Relaxed structures from a DFT study of Ga on Al's site next to Hf on Al's site in AlN (P63mc)

They can include metastable forms and reference structures, such as a clean host or a free molecule. Learned potentials proposed many of the starting structures, and made any amorphous part.

A periodic cell (Al148GaHfN150, charge +1), relaxed in r2SCAN:
300
Lattice="15.5355 0 0 -7.7677 13.4541 0 0 0 14.9367" pbc="T T T"
Al -0.001 1.794 0.001
Al 3.104 1.793 0.001
Al 6.212 1.788 0.003
Al 9.321 1.788 0.003
Al 12.429 1.793 0.001
Al -1.553 4.484 0.001
Al 1.551 4.484 0.001
Al 4.654 4.482 0.006
Al 7.766 4.483 0.02
Al 10.879 4.48 0.009
Al -3.101 7.178 0.006
Al -0.001 7.177 0
Al 3.1 7.178 0.003
Al 6.211 7.176 0.02
Al 9.32 7.176 0.018
Al -4.656 9.871 0.006
Al -1.553 9.868 0.001
Al 1.551 9.868 0.001
Al 4.654 9.87 0.003
Al 7.765 9.874 0.009
Al -6.215 12.559 0.001
Al -3.107 12.557 0
Al -0.001 12.555 0.001
Al 3.105 12.557 0
Al 6.212 12.559 0.001
N -0.001 1.794 1.901
N 3.105 1.794 1.901
N 6.213 1.789 1.901
N 9.32 1.789 1.901
N 12.428 1.793 1.901
N -1.553 4.484 1.901
N 1.552 4.484 1.901
N 4.655 4.482 1.903
N 7.766 4.487 1.93
N 10.879 4.481 1.905
N -3.102 7.178 1.903
N -0.001 7.177 1.899
N 3.101 7.178 1.901
N 6.215 7.175 1.93
N 9.318 7.174 1.929
N -4.657 9.87 1.903
N -1.553 9.868 1.9
N 1.551 9.867 1.901
N 4.655 9.87 1.901
N 7.766 9.873 1.905
N -6.215 12.559 1.901
N -3.107 12.557 1.899
N -0.001 12.556 1.901
N 3.105 12.557 1.899
N 6.213 12.559 1.901
Al 1.551 0.898 2.49
Al 4.657 0.894 2.487
Al 7.767 0.893 2.489
Al 10.877 0.894 2.487
Al 13.982 0.898 2.489
Al -0.001 3.587 2.49
Al 3.1 3.585 2.491
Al 6.202 3.578 2.482
Al 9.331 3.577 2.482
Al 12.434 3.584 2.49
Al -1.549 6.277 2.487
Al 1.548 6.278 2.487
Al 4.645 6.274 2.482
Al 7.767 6.279 2.513
Al 10.888 6.274 2.481
Al -3.103 8.973 2.488
Al -0.001 8.97 2.488
Al 3.102 8.972 2.489
Al 6.209 8.984 2.482
Al 9.323 8.984 2.481
Al -4.66 11.666 2.487
Al -1.554 11.661 2.488
Al 1.552 11.66 2.489
Al 4.658 11.665 2.487
Al 7.766 11.668 2.49
N 1.551 0.898 4.39
N 4.655 0.895 4.387
N 7.767 0.895 4.39
N 10.879 0.894 4.387
N 13.982 0.898 4.39
N -0.001 3.587 4.39
N 3.102 3.586 4.392
N 6.198 3.575 4.381
N 9.334 3.574 4.38
N 12.432 3.585 4.391
N -1.547 6.276 4.386
N 1.548 6.276 4.387
N 4.641 6.273 4.381
N 10.894 6.273 4.38
N -3.105 8.972 4.388
N -0.001 8.97 4.389
N 3.104 8.971 4.39
N 6.208 8.989 4.38
N 9.325 8.99 4.38
N -4.661 11.669 4.386
N -1.555 11.661 4.389
N 1.553 11.661 4.389
N 4.659 11.666 4.387
N 7.767 11.667 4.391
N 7.767 6.279 4.471
Al 7.767 4.427 4.923
Al 6.163 7.205 4.923
Al 9.371 7.205 4.923
Al -0.001 1.794 4.978
Al 3.104 1.792 4.978
Al 6.207 1.778 4.974
Al 9.326 1.778 4.975
Al 12.43 1.791 4.978
Al -1.55 4.484 4.978
Al 1.549 4.484 4.978
Al 4.651 4.48 4.973
Al 10.882 4.479 4.969
Al -3.088 7.179 4.97
Al 0 7.177 4.977
Al 3.089 7.179 4.974
Al -4.649 9.882 4.97
Al -1.55 9.869 4.978
Al 1.549 9.869 4.978
Al 4.648 9.88 4.975
Al 7.765 9.877 4.969
Al -6.214 12.562 4.978
Al -3.107 12.558 4.977
Al -0.001 12.554 4.978
Al 3.105 12.557 4.977
Al 6.212 12.562 4.978
N 7.766 4.338 6.832
N 6.085 7.249 6.832
N 9.451 7.252 6.834
N -0.001 1.794 6.879
N 3.106 1.793 6.88
N 6.203 1.763 6.876
N 9.33 1.763 6.876
N 12.428 1.792 6.88
N -1.553 4.485 6.88
N 1.552 4.485 6.88
N 4.664 4.487 6.882
N 10.87 4.484 6.876
N -3.071 7.184 6.87
N 0.001 7.179 6.877
N 3.074 7.183 6.876
N -4.636 9.895 6.87
N -1.548 9.87 6.878
N 1.548 9.87 6.878
N 4.638 9.891 6.876
N 7.764 9.864 6.876
N -6.214 12.559 6.88
N -3.105 12.557 6.877
N -0.001 12.552 6.878
N 3.103 12.556 6.878
N 6.211 12.559 6.88
Hf 7.767 6.279 7.392
Al 1.55 0.899 7.47
Al 4.65 0.884 7.472
Al 7.767 0.882 7.469
Al 10.883 0.883 7.472
Al 13.983 0.899 7.47
Al 6.177 3.527 7.475
Al 9.356 3.528 7.474
Al -0.001 3.585 7.47
Al 3.097 3.583 7.471
Al 12.436 3.582 7.469
Al -1.536 6.278 7.471
Al 1.536 6.277 7.472
Al 4.588 6.278 7.475
Al 10.951 6.276 7.461
Al -3.095 8.978 7.467
Al -0.001 8.971 7.469
Al 3.093 8.977 7.469
Al 6.179 9.031 7.474
Al 9.356 9.038 7.461
Al -4.653 11.677 7.471
Al -1.553 11.66 7.469
Al 1.551 11.66 7.469
Al 4.652 11.676 7.472
Al 7.766 11.672 7.469
N 1.552 0.898 9.369
N 4.657 0.896 9.371
N 7.766 0.897 9.37
N 10.875 0.896 9.372
N 13.981 0.898 9.369
N -0.001 3.587 9.369
N 3.106 3.588 9.37
N 6.209 3.58 9.37
N 9.319 3.586 9.37
N 12.429 3.584 9.369
N -1.547 6.277 9.37
N 1.55 6.277 9.371
N 4.651 6.28 9.37
N 7.723 6.254 9.428
N 10.915 6.257 9.351
N -3.109 8.969 9.369
N -0.001 8.969 9.37
N 3.106 8.97 9.37
N 6.211 8.969 9.37
N 9.321 9.016 9.351
N -4.66 11.668 9.37
N -1.555 11.661 9.37
N 1.553 11.661 9.369
N 4.659 11.662 9.372
N 7.764 11.664 9.369
Al -0.001 1.794 9.96
Al 3.104 1.793 9.961
Al 6.209 1.781 9.967
Al 9.322 1.783 9.967
Al 12.43 1.791 9.962
Al 7.761 4.439 10.003
Al -1.552 4.483 9.961
Al 1.55 4.484 9.961
Al 4.653 4.482 9.968
Al 10.882 4.473 9.969
Al -3.089 7.179 9.967
Al 0.001 7.177 9.963
Al 3.093 7.179 9.967
Al 6.17 7.194 10.003
Ga 9.357 7.197 10.006
Al -4.649 9.882 9.967
Al -1.552 9.868 9.96
Al 1.55 9.868 9.961
Al 4.651 9.874 9.967
Al 7.761 9.88 9.969
Al -6.216 12.561 9.961
Al -3.106 12.559 9.963
Al -0.001 12.554 9.961
Al 3.104 12.557 9.963
Al 6.211 12.562 9.962
N -0.002 1.794 11.859
N 3.106 1.794 11.86
N 6.212 1.794 11.864
N 9.32 1.796 11.864
N 12.427 1.794 11.86
N -1.555 4.485 11.859
N 1.552 4.485 11.86
N 4.661 4.486 11.866
N 7.765 4.479 11.883
N 10.871 4.486 11.866
N -3.11 7.174 11.864
N -0.001 7.176 11.861
N 3.106 7.175 11.864
N 6.207 7.178 11.883
N 9.322 7.177 11.935
N -4.664 9.866 11.864
N -1.556 9.866 11.859
N 1.552 9.867 11.859
N 4.661 9.866 11.864
N 7.766 9.864 11.866
N -6.216 12.557 11.859
N -3.108 12.557 11.861
N -0.001 12.557 11.859
N 3.105 12.557 11.861
N 6.213 12.557 11.86
Al 1.551 0.898 12.449
Al 13.981 0.898 12.45
Al -0.001 3.587 12.449
Al -0.001 8.97 12.45
Al -1.554 11.66 12.45
Al 4.657 0.896 12.452
Al 7.766 0.894 12.453
Al 10.875 0.896 12.451
Al 3.103 3.586 12.451
Al 6.207 3.582 12.467
Al 9.324 3.584 12.468
Al 12.43 3.585 12.452
Al -1.552 6.277 12.451
Al 1.55 6.277 12.452
Al 4.651 6.277 12.467
Al 7.757 6.274 12.478
Al 10.886 6.273 12.478
Al -3.107 8.97 12.453
Al 3.103 8.971 12.453
Al 6.211 8.975 12.468
Al 9.321 8.983 12.478
Al -4.662 11.664 12.451
Al 1.552 11.66 12.45
Al 4.659 11.663 12.451
Al 7.766 11.664 12.452
N 1.552 0.897 14.348
N 4.658 0.897 14.349
N 7.766 0.896 14.35
N 10.874 0.897 14.349
N 13.981 0.897 14.348
N -0.001 3.588 14.348
N 3.105 3.587 14.349
N 12.428 3.587 14.349
N -1.554 6.278 14.349
N 1.552 6.278 14.349
N -0.001 8.97 14.348
N 3.105 8.97 14.35
N -4.662 11.661 14.349
N -1.555 11.66 14.348
N 1.552 11.66 14.348
N 4.66 11.661 14.349
N 7.766 11.662 14.349
N 6.213 3.588 14.364
N 9.319 3.588 14.364
N 4.659 6.279 14.364
N 7.763 6.277 14.374
N 10.876 6.277 14.371
N -3.108 8.97 14.351
N 6.213 8.969 14.364
N 9.32 8.972 14.371

A periodic cell (Al148GaHfN150, net moment 1 μB), relaxed in r2SCAN:
300
Lattice="15.5355 0 0 -7.7677 13.4541 0 0 0 14.9367" pbc="T T T"
Al -0.001 1.795 0
Al 3.106 1.794 0.001
Al 6.213 1.789 0.005
Al 9.321 1.789 0.005
Al 12.429 1.793 0.001
Al -1.553 4.484 -0.001
Al 1.552 4.484 -0.001
Al 4.656 4.48 0.001
Al 7.766 4.482 0.011
Al 10.879 4.478 0.004
Al -3.1 7.179 0.002
Al 0 7.177 -0.001
Al 3.1 7.179 -0.001
Al 6.212 7.175 0.009
Al 9.319 7.175 0.006
Al -4.655 9.872 0
Al -1.552 9.867 0.004
Al 1.551 9.867 0.004
Al -6.213 12.561 -0.001
Al -3.107 12.557 0.003
Al -0.001 12.555 0.004
Al 3.106 12.557 0.003
Al 6.211 12.561 0
N 0 1.794 1.899
N 3.106 1.793 1.9
N 6.214 1.789 1.903
N 9.321 1.788 1.902
N 12.428 1.793 1.9
N -1.553 4.484 1.898
N 1.553 4.485 1.899
N 4.656 4.477 1.895
N 7.767 4.485 1.918
N 10.879 4.476 1.897
N -3.098 7.181 1.895
N 0 7.178 1.897
N 3.098 7.18 1.894
N 6.214 7.173 1.917
N 9.32 7.173 1.915
N -4.654 9.872 1.894
N -1.552 9.868 1.903
N 1.552 9.867 1.903
N 4.653 9.871 1.892
N 7.766 9.877 1.89
N -6.211 12.561 1.896
N -3.106 12.557 1.901
N 0 12.556 1.903
N 3.105 12.557 1.902
N 6.21 12.561 1.896
Al 1.553 0.898 2.49
Al 4.658 0.894 2.491
Al 7.767 0.893 2.493
Al 10.877 0.894 2.491
Al 13.982 0.898 2.49
Al 0 3.587 2.489
Al 3.103 3.585 2.49
Al 6.207 3.581 2.486
Al 9.327 3.58 2.486
Al 12.433 3.584 2.49
Al -1.549 6.278 2.487
Al 1.55 6.279 2.487
Al 4.643 6.271 2.468
Al 7.767 6.277 2.506
Al 10.891 6.271 2.467
Al -3.107 8.973 2.491
Al 0 8.97 2.492
Al 3.107 8.973 2.492
Al 6.211 8.985 2.47
Al 9.323 8.985 2.468
Al -4.66 11.662 2.491
Al -1.554 11.66 2.493
Al 1.553 11.66 2.493
Al 4.66 11.661 2.491
Al 7.767 11.672 2.48
N 1.553 0.9 4.388
N 4.656 0.893 4.389
N 7.767 0.895 4.393
N 10.879 0.893 4.389
N 13.982 0.9 4.388
N 0 3.587 4.389
N 3.102 3.584 4.39
N 6.203 3.578 4.384
N 9.331 3.577 4.382
N 12.434 3.583 4.389
N -1.545 6.275 4.383
N 1.547 6.276 4.384
N 4.628 6.264 4.355
N 7.768 6.281 4.45
N 10.908 6.264 4.354
N -3.111 8.972 4.392
N 0 8.97 4.392
N 3.112 8.971 4.394
N 6.212 8.99 4.356
N 9.322 8.991 4.356
N -4.662 11.663 4.389
N -1.554 11.66 4.392
N 1.554 11.66 4.392
N 4.662 11.661 4.391
N 7.767 11.68 4.371
Al 6.153 7.2 4.896
Al 9.383 7.201 4.896
Al 0 1.794 4.979
Al 3.105 1.792 4.98
Al 6.209 1.783 4.981
Al 9.326 1.782 4.981
Al 12.43 1.791 4.98
Al 7.768 4.441 4.962
Al -1.551 4.484 4.978
Al 1.551 4.484 4.978
Al 4.654 4.481 4.973
Al 10.882 4.479 4.969
Al -3.09 7.177 4.97
Al 0.001 7.176 4.979
Al 3.092 7.176 4.974
Al -4.666 9.872 4.991
Al -1.555 9.867 4.983
Al 1.555 9.867 4.983
Al 4.668 9.87 4.996
Al 7.766 9.888 4.953
Al -6.215 12.562 4.978
Al -3.11 12.554 4.982
Al 0 12.553 4.983
Al 3.11 12.553 4.982
Al 6.214 12.561 4.978
N 6.024 7.231 6.764
N 9.514 7.234 6.765
N 7.765 9.929 6.831
N 0 1.797 6.879
N 3.106 1.793 6.881
N 6.201 1.763 6.88
N 9.334 1.763 6.88
N 12.429 1.792 6.88
N 7.768 4.353 6.858
N -1.551 4.484 6.88
N 1.551 4.484 6.88
N 4.657 4.477 6.879
N 10.878 4.474 6.873
N -3.06 7.18 6.868
N 0.001 7.178 6.877
N 3.064 7.178 6.874
N -4.674 9.874 6.889
N -1.555 9.867 6.882
N 1.556 9.867 6.882
N 4.677 9.871 6.896
N 3.111 12.549 6.881
N -6.211 12.572 6.879
N -3.111 12.55 6.881
N 0 12.55 6.882
N 6.209 12.572 6.879
Al 10.954 6.27 7.448
Hf 7.767 6.408 7.394
Al 1.552 0.902 7.471
Al 4.65 0.882 7.472
Al 7.767 0.887 7.469
Al 10.885 0.881 7.472
Al 13.982 0.902 7.471
Al 6.196 3.543 7.476
Al 9.339 3.544 7.474
Al 0 3.586 7.47
Al 3.101 3.582 7.47
Al 12.435 3.581 7.469
Al -1.535 6.278 7.471
Al 1.536 6.278 7.472
Al 4.587 6.272 7.462
Al -3.118 8.974 7.466
Al 0 8.971 7.468
Al 3.117 8.974 7.469
Al 6.271 8.97 7.502
Al 9.266 8.977 7.49
Al -4.666 11.659 7.472
Al -1.556 11.658 7.47
Al 1.556 11.658 7.47
Al 4.667 11.658 7.473
Al 7.767 11.685 7.462
N 10.91 6.26 9.344
N 1.552 0.901 9.371
N 4.657 0.895 9.372
N 7.767 0.894 9.372
N 10.877 0.895 9.372
N 13.982 0.901 9.371
N 0 3.588 9.37
N 3.107 3.589 9.371
N 6.206 3.572 9.375
N 9.324 3.578 9.376
N 12.43 3.585 9.37
N -1.547 6.277 9.372
N 1.551 6.278 9.373
N 4.656 6.282 9.364
N -3.106 8.97 9.372
N 0 8.969 9.369
N 3.103 8.971 9.373
N 6.197 8.988 9.413
N 9.335 9.036 9.392
N -4.657 11.673 9.374
N -1.554 11.661 9.371
N 1.553 11.661 9.371
N 4.658 11.668 9.375
N 7.764 11.669 9.368
N 7.721 6.225 9.467
Al -0.001 1.795 9.96
Al 3.106 1.794 9.96
Al 6.209 1.781 9.965
Al 9.324 1.783 9.965
Al 12.429 1.792 9.961
Al 7.761 4.434 9.997
Al -1.553 4.484 9.959
Al 1.552 4.485 9.96
Al 4.66 4.485 9.962
Al 10.877 4.478 9.963
Al -3.096 7.179 9.961
Al 0.001 7.178 9.962
Al 3.101 7.18 9.962
Al 6.19 7.197 9.997
Ga 9.331 7.2 9.993
Al -4.644 9.887 9.972
Al -1.552 9.867 9.957
Al 1.551 9.867 9.958
Al 4.647 9.879 9.972
Al 7.761 9.88 9.976
Al -6.215 12.56 9.959
Al -3.106 12.56 9.962
Al 0 12.554 9.96
Al 3.106 12.557 9.962
Al 6.212 12.561 9.96
N -0.001 1.796 11.859
N 3.107 1.795 11.86
N 6.213 1.79 11.865
N 9.321 1.791 11.864
N 12.427 1.794 11.86
N -1.554 4.485 11.859
N 1.552 4.485 11.859
N 4.661 4.486 11.864
N 7.766 4.468 11.888
N 10.872 4.486 11.864
N -3.109 7.175 11.861
N -0.001 7.177 11.86
N 3.105 7.176 11.862
N 6.204 7.178 11.887
N 9.325 7.177 11.937
N -4.655 9.871 11.872
N -1.553 9.866 11.858
N 1.55 9.867 11.859
N 4.652 9.872 11.873
N 7.767 9.871 11.877
N -6.214 12.56 11.86
N -3.105 12.558 11.862
N -0.001 12.556 11.861
N 3.104 12.559 11.861
N 6.212 12.56 11.861
Al 1.553 0.899 12.448
Al 13.982 0.899 12.448
Al -0.001 3.588 12.448
Al 3.105 3.587 12.448
Al 12.43 3.587 12.448
Al -1.552 6.278 12.448
Al 1.551 6.278 12.448
Al -0.001 8.971 12.449
Al -1.554 11.66 12.45
Al 4.658 0.895 12.452
Al 7.767 0.894 12.452
Al 10.875 0.895 12.451
Al 6.209 3.58 12.463
Al 9.324 3.581 12.463
Al 4.653 6.278 12.462
Al 7.758 6.27 12.463
Al 10.884 6.274 12.471
Al -3.104 8.971 12.452
Al 3.101 8.972 12.451
Al 6.208 8.976 12.459
Al 9.324 8.983 12.468
Al -4.659 11.666 12.451
Al 1.552 11.66 12.45
Al 4.658 11.665 12.451
Al 7.766 11.667 12.451
N 1.553 0.9 14.346
N 13.982 0.9 14.347
N -0.001 3.588 14.347
N 3.104 3.587 14.346
N 12.43 3.586 14.346
N -1.552 6.278 14.346
N 1.551 6.278 14.346
N -3.104 8.97 14.349
N -0.001 8.97 14.349
N 3.102 8.97 14.348
N -4.66 11.665 14.349
N -1.554 11.66 14.35
N 4.659 11.664 14.349
N 7.767 11.667 14.349
N 4.659 0.897 14.35
N 7.767 0.895 14.351
N 10.875 0.897 14.35
N 6.212 3.584 14.36
N 9.322 3.585 14.361
N 4.657 6.278 14.361
N 7.763 6.275 14.364
N 10.879 6.276 14.367
N 6.211 8.97 14.359
N 9.323 8.974 14.365
N 1.553 11.66 14.35
Al 4.654 9.871 14.934
Al 7.766 9.874 14.934

A periodic cell (Al148GaHfN150, charge -1), relaxed in r2SCAN:
300
Lattice="15.5355 0 0 -7.7677 13.4541 0 0 0 14.9367" pbc="T T T"
Ga 6.095 1.725 0.044
Al 9.298 1.786 0.001
Al -1.562 4.485 -0.001
Al 4.673 4.457 0.005
Al 7.749 4.469 0.001
Al 10.861 4.477 0.005
Al -3.111 7.169 -0.001
Al 6.21 7.165 0
Al 4.656 9.864 0.001
Al -0.019 12.582 0.005
Al 3.095 12.56 0
N 2.99 1.884 1.824
N -3.089 12.411 1.824
N -0.026 1.802 1.892
N 9.359 1.792 1.904
N 12.436 1.798 1.897
N -1.559 4.488 1.898
N 1.537 4.513 1.892
N 4.676 4.487 1.921
N 7.784 4.519 1.904
N 10.87 4.482 1.907
N -3.107 7.169 1.898
N -0.003 7.174 1.898
N 3.104 7.18 1.898
N 6.216 7.181 1.905
N 9.328 7.181 1.897
N -4.667 9.841 1.892
N -1.538 9.839 1.892
N 1.556 9.862 1.898
N 4.662 9.868 1.901
N 7.769 9.868 1.898
N -6.206 12.563 1.884
N 0.009 12.57 1.921
N 3.113 12.557 1.905
N 6.216 12.559 1.898
Hf 4.767 0.959 2.278
Al 1.518 0.907 2.477
Al 10.899 0.899 2.496
Al 13.976 0.898 2.489
Al -0.006 3.595 2.482
Al 3.088 3.641 2.492
Al 9.31 3.581 2.506
Al 12.425 3.589 2.489
Al -1.554 6.279 2.488
Al 1.549 6.292 2.49
Al 4.659 6.292 2.497
Al 7.781 6.299 2.496
Al 10.874 6.275 2.489
Al -3.104 8.962 2.482
Al 0.009 8.959 2.49
Al 3.11 8.971 2.489
Al 6.215 8.973 2.491
Al 9.319 8.964 2.489
Al -4.67 11.626 2.477
Al -1.517 11.618 2.492
Al 1.563 11.653 2.497
Al 4.664 11.66 2.491
Al 7.771 11.663 2.481
Al 7.898 0.881 2.651
Al 6.265 3.71 2.651
N 6.455 1.933 2.822
N 1.549 0.906 4.375
N 10.921 0.898 4.397
N 13.994 0.898 4.388
N 0 3.593 4.384
N 3.107 3.603 4.392
N 9.325 3.59 4.412
N 12.435 3.59 4.391
N -1.551 6.28 4.388
N 1.552 6.286 4.391
N 4.646 6.318 4.395
N 7.791 6.318 4.397
N 10.88 6.284 4.391
N -3.103 8.967 4.384
N 0.006 8.965 4.391
N 3.113 8.973 4.388
N 6.219 8.979 4.391
N 9.328 8.98 4.388
N 1.58 11.629 4.395
N -4.655 11.652 4.375
N -1.541 11.653 4.392
N 4.671 11.661 4.391
N 7.776 11.665 4.381
N 4.62 0.874 4.46
N 7.934 0.806 4.552
N 6.218 3.778 4.552
Al 6.285 1.835 4.772
Al 0.004 1.8 4.974
Al 3.106 1.8 4.991
Al 9.387 1.796 5.042
Al 12.451 1.797 4.986
Al -1.552 4.488 4.978
Al 1.549 4.492 4.979
Al 4.637 4.54 5.033
Al 7.802 4.542 5.042
Al 10.882 4.489 4.983
Al -3.103 7.176 4.978
Al -0.001 7.176 4.982
Al 3.102 7.191 4.985
Al 6.219 7.182 4.983
Al 9.335 7.194 4.986
Al -4.654 9.868 4.974
Al -1.55 9.86 4.979
Al 1.564 9.855 4.985
Al 4.665 9.869 4.98
Al 7.773 9.872 4.976
Al 0.036 12.51 5.033
Al -6.203 12.564 4.964
Al -3.102 12.554 4.991
Al 3.115 12.558 4.983
Al 6.222 12.559 4.976
N 6.235 1.806 6.815
N 0 1.798 6.873
N 3.095 1.808 6.885
N 9.363 1.812 6.926
N 12.442 1.797 6.885
N -1.552 4.488 6.878
N 1.544 4.493 6.876
N 4.634 4.51 6.918
N 7.804 4.512 6.926
N 10.889 4.494 6.883
N -3.104 7.176 6.878
N -0.001 7.176 6.881
N 3.103 7.184 6.885
N 6.217 7.182 6.884
N 9.33 7.186 6.885
N -4.658 9.865 6.873
N -1.551 9.854 6.876
N 1.559 9.86 6.885
N 4.663 9.868 6.881
N 7.771 9.87 6.876
N -3.101 12.54 6.885
N 0.008 12.523 6.918
N -6.212 12.559 6.864
N 3.113 12.557 6.884
N 6.218 12.559 6.876
Al 4.688 0.913 7.402
Al 7.768 0.904 7.415
Al 6.22 3.585 7.415
Al 1.554 0.898 7.459
Al 10.892 0.895 7.487
Al 13.988 0.898 7.469
Al -0.001 3.59 7.466
Al 3.096 3.597 7.473
Al 9.34 3.599 7.494
Al 12.433 3.59 7.473
Al -1.553 6.279 7.469
Al 1.553 6.283 7.471
Al 4.659 6.294 7.484
Al 7.774 6.296 7.487
Al 10.879 6.282 7.473
Al -3.106 8.968 7.466
Al 0.003 8.968 7.471
Al 3.11 8.971 7.477
Al 6.217 8.973 7.47
Al 9.325 8.975 7.469
Al -1.551 11.647 7.473
Al -4.66 11.661 7.459
Al 1.565 11.652 7.484
Al 4.665 11.661 7.47
Al 7.772 11.663 7.462
N 4.656 0.895 9.326
N 7.769 0.896 9.337
N 6.213 3.59 9.337
N 1.54 0.891 9.352
N 10.884 0.89 9.38
N 13.979 0.895 9.367
N -0.005 3.589 9.364
N 3.095 3.597 9.36
N 9.33 3.593 9.381
N 12.428 3.588 9.372
N -1.555 6.278 9.369
N 1.552 6.282 9.369
N 4.66 6.292 9.376
N 7.766 6.29 9.38
N 10.875 6.279 9.372
N -3.109 8.965 9.364
N 0.002 8.967 9.369
N 3.108 8.97 9.376
N 6.213 8.972 9.37
N 9.318 8.968 9.367
N -1.552 11.646 9.36
N -4.673 11.652 9.352
N 1.564 11.654 9.376
N 4.662 11.659 9.37
N 7.763 11.658 9.361
Al 3.1 1.796 9.912
Al 6.212 1.793 9.916
Al 9.316 1.791 9.942
Al 4.663 4.484 9.932
Al 7.762 4.482 9.942
Al -6.218 12.555 9.944
Al -3.109 12.551 9.912
Al 0 12.56 9.932
Al -0.005 1.794 9.951
Al 12.427 1.794 9.964
Al -1.556 4.484 9.959
Al 1.548 4.487 9.955
Al 10.875 4.485 9.968
Al -3.109 7.174 9.959
Al -0.001 7.175 9.958
Al 3.106 7.176 9.965
Al 6.212 7.179 9.968
Al 9.32 7.175 9.964
Al -4.663 9.863 9.951
Al -1.555 9.861 9.955
Al 1.553 9.866 9.965
Al 4.661 9.867 9.962
Al 7.766 9.866 9.957
Al 3.109 12.554 9.968
Al 6.213 12.557 9.957
N -0.018 1.796 11.846
N 3.071 1.808 11.798
N 6.191 1.781 11.816
N 9.315 1.794 11.838
N 4.654 4.486 11.828
N 7.764 4.48 11.838
N -4.668 9.851 11.846
N -3.114 12.52 11.798
N -6.225 12.552 11.841
N -0.003 12.552 11.828
N 12.419 1.794 11.86
N -1.561 4.484 11.858
N 1.539 4.491 11.85
N 10.871 4.483 11.864
N -3.112 7.17 11.858
N -0.005 7.173 11.856
N 3.104 7.175 11.863
N 6.209 7.174 11.865
N 9.317 7.168 11.86
N -1.556 9.852 11.85
N 1.551 9.865 11.863
N 4.658 9.865 11.862
N 7.762 9.863 11.856
N 3.103 12.554 11.865
N 6.208 12.555 11.856
Al 1.54 0.895 12.42
Al 4.615 0.871 12.356
Al 7.751 0.897 12.422
Al 10.858 0.899 12.447
Al 13.971 0.896 12.444
Al -0.007 3.587 12.442
Al 3.104 3.592 12.411
Al 6.205 3.574 12.422
Al 9.309 3.581 12.442
Al -1.557 6.277 12.446
Al 1.549 6.279 12.446
Al 7.76 6.264 12.447
Al -3.112 8.965 12.442
Al -0.002 8.966 12.446
Al 9.314 8.961 12.444
Al -4.67 11.65 12.42
Al -1.552 11.656 12.411
Al 7.761 11.657 12.443
Al 12.421 3.586 12.451
Al 4.658 6.265 12.451
Al 10.869 6.274 12.451
Al 3.104 8.968 12.451
Al 6.21 8.965 12.452
Al 1.541 11.666 12.451
Al 4.654 11.66 12.452
N 4.437 0.769 14.179
N 1.487 0.89 14.317
N 7.795 0.878 14.293
N 10.867 0.897 14.346
N 13.959 0.894 14.342
N -0.01 3.59 14.343
N 3.096 3.602 14.312
N 6.211 3.622 14.293
N 9.314 3.584 14.347
N -1.557 6.277 14.346
N 1.548 6.282 14.343
N 7.763 6.272 14.346
N -3.11 8.961 14.343
N 0 8.963 14.343
N 3.104 8.968 14.35
N 9.307 8.952 14.342
N -4.7 11.607 14.317
N -1.547 11.645 14.312
N 7.754 11.653 14.343
N 12.421 3.588 14.35
N 4.654 6.269 14.354
N 10.871 6.273 14.35
N 6.207 8.964 14.35
N 1.541 11.66 14.354
N 4.652 11.658 14.35
Al 3.043 1.801 14.84
Al -3.133 12.499 14.84
Al -0.031 1.795 14.928
Al 12.413 1.793 14.934
Al 1.549 4.489 14.925
Al -0.003 7.174 14.934
Al 3.106 7.171 14.934
Al 9.313 7.163 14.934
Al -4.675 9.839 14.928
Al -1.552 9.861 14.925
Al 1.549 9.868 14.934
Al 7.762 9.859 14.933
Al -6.222 12.553 14.911
Al 6.205 12.557 14.933
